According to PET-MAD-S 1.6 (machine-learned potential), Sb at the P position (SbP) (site 1 of 8) in rhombohedral In3Al5P8 in R3m (1 in 24) has a substitution energy of 1.29 eV.
At the hybrid DFT (HSE06) level, Sn at the Sb position (SnSb) in cubic Ba2NiSbO6 in Fm-3m (1 in 4) (remark: doubtful: it includes the strain energy of another functional's geometry) shows a substitution energy of 0.28 eV.
According to DFT (r2SCAN), Mn substituting for Sc (14-fold site) in Sc5Ge3 in Fmmm (1 in 20) (remark: doubtful: the cells may be in different spin or electronic states, so their differences needn't come from the stated change) has a substitution energy of 0.65 eV.
At the DFT (r2SCAN) level, Cd at the In position (CdIn) in tetragonal Pd9In2Sb in P4/mmm (1 in 8) shows a substitution energy of 0.81 eV.
At the MACE-MPA-0 (machine-learned potential) level, P at the O position (PO) (site 1 of 3) in n = 2 Ruddlesden–Popper Sr3Ti2O7 (1 in 28) (remark: doubtful) shows a substitution energy of 6.98 eV.
According to DFT (LDA), Ir at the Ti position (IrTi) in AlB2-type TiB2 (1 in 8) (remark: doubtful: it includes the strain energy of another functional's geometry) has a substitution energy of 4.80 eV.
At the DFT-PBEsol level, Ba at the La position (BaLa) in rhombohedral Mg9LaY2 in R-3m (1 in 4) shows a substitution energy of -0.05 eV.
At the optPBE-vdW level, Mn at the Ir position (MnIr) in tetragonal MgIrGe in P4/nmm (1 in 8) (remark: doubtful: it includes the strain energy of another functional's geometry) shows a substitution energy of 0.64 eV.
According to DFT-PBEsol, Cl substituting for Te in ScPd5Te in P4/mmm (1 in 4) has a substitution energy of 1.33 eV.
At the DFT-PBEsol level, Ga substituting for Si in Co2AlSi2 in P-3m1 (1 in 18) shows a substitution energy of 0.68 eV.
At the DFT (r2SCAN) level, Se substituting for Te in Nb5Te in C2/m (1 in 4) shows a substitution energy of -0.21 eV.
According to DFT-PBEsol, In at the Ga position (InGa) in trigonal Sr3Ga3Si2SbO14 in P321 (1 in 6) has a substitution energy of 1.27 eV.
At the DFT-PBEsol level, Si at the Al position (SiAl) (site 8 of 15) in orthorhombic Co4Al13 in Pnnm (1 in 78) shows a substitution energy of 0.35 eV.
According to SOGGA11, Sb at the Se position (SbSe) (next to 2 Ta and 1 Zr) in triclinic Zr2TaSe6 in P-1 (1 in 24) (remark: doubtful: it includes the strain energy of another functional's geometry) has a substitution energy of 1.88 eV.
At the vdW-DF level, Ca at the La position (CaLa) in tetragonal LaPd5P in P4/mmm (1 in 4) (remark: doubtful: it includes the strain energy of another functional's geometry) shows a substitution energy of 0.12 eV.
According to DFT-PBEsol, S at the O position (SO) in cubic La3AlO in Pm-3m (1 in 8) (remark: doubtful) has a substitution energy of 3.41 eV.